Computed values

DFT (PBE) run on ordered ZnTe0.75S0.25 (space group P-43m) finished: ΔE_mix vs. F-43m ZnTe and F-43m ZnS = 42.93 meV/atom
DFT (PBE) run on ordered ZnTe0.25S0.75 (space group P-43m) finished: ΔE_mix vs. F-43m ZnTe and F-43m ZnS = 50.42 meV/atom